Computed values

MACE-MPA-0 (machine-learned potential) predicts that a neutral V_{Ga} center (site 4 of 5) in Al1 Ga5 N6 [Cm, no. 8] (36-atom cell, chemical potentials of the pure elements) has a defect formation enthalpy ΔHf of 6.2 eV.

r²SCAN+D3(BJ) gives a neutral V_{Se} center (site 1 of 2) in ordered WSe0.5Te1.5 [Pm, no. 6] (24-atom cell, chemical potentials of the pure elements) a defect formation enthalpy ΔHf of 3.7 eV.

PET-OMAD-S (machine-learned potential) gives a neutral V_{Li} center (10-fold site) in Li2 Si3 Zn1 [Cm, no. 8] (24-atom cell, chemical potentials of the pure elements) a defect formation enthalpy ΔHf of 0.9 eV.

PET-OMat-S (machine-learned potential) gives a neutral V_{Al} center (site 4 of 4) in Al4 C5 Hf1 Zr1 [R3m, no. 160] (33-atom cell, chemical potentials of the pure elements) a defect formation enthalpy ΔHf of 5.2 eV.

PET-OMAD-S (machine-learned potential) predicts that a neutral Sr_{i} center in Sr1 Zn13 [Fm-3c, no. 226] (Zn-rich environment, 28 atoms per supercell) has a defect formation enthalpy ΔHf of 6.8 eV.

PET-OMAD-S (machine-learned potential) predicts that a neutral Te_{Se} center in Mo1 Nb1 Se2 Te2 [P-6m2, no. 187] (24-atom cell, chemical potentials of the pure elements) (remark: doubtful: it includes the strain energy of another functional's geometry) has a defect formation enthalpy ΔHf of 0.7 eV.

DFT-LDA gives a neutral V_{N} center (next to 1 Ga and 3 In) in Al1 Ga1 In1 N3 [Cm, no. 8] (36-atom cell, chemical potentials of the pure elements) (remark: doubtful: it includes the strain energy of another functional's geometry) a defect formation enthalpy ΔHf of 2.3 eV.

PET-MAD-S 1.6 (machine-learned potential) predicts that a neutral V_{Al} center in Al1 Ga2 Sb3 [P3m1, no. 156] (24-atom cell, chemical potentials of the pure elements) has a defect formation enthalpy ΔHf of 2.6 eV.

PBE+D3(BJ) predicts that a neutral Ga_{In} center in ordered InGa0.5Al0.5O3 [P-6m2, no. 187] (30-atom cell, chemical potentials of the pure elements) (remark: doubtful: it includes the strain energy of another functional's geometry) has a defect formation enthalpy ΔHf of -0.4 eV.

GGA-PBE gives a neutral W_{Zr} center in cubic Laves phase ZrW2 (W-rich environment, 24 atoms per supercell) a defect formation enthalpy ΔHf of 1.2 eV.

r2SCAN meta-GGA predicts that a neutral Ti_{i} center in Ba2 O6 Sn1 Ti1 [Amm2, no. 38] (30-atom cell, chemical potentials of the pure elements) (remark: doubtful: it includes the strain energy of another functional's geometry) has a defect formation enthalpy ΔHf of 4.2 eV.

r2SCAN meta-GGA predicts that a neutral Al_{i} center in Al2 Mg1 S2 Se2 [I4_1md, no. 109] (28-atom cell, chemical potentials of the pure elements) (remark: doubtful: it includes the strain energy of another functional's geometry) has a defect formation enthalpy ΔHf of 3.7 eV.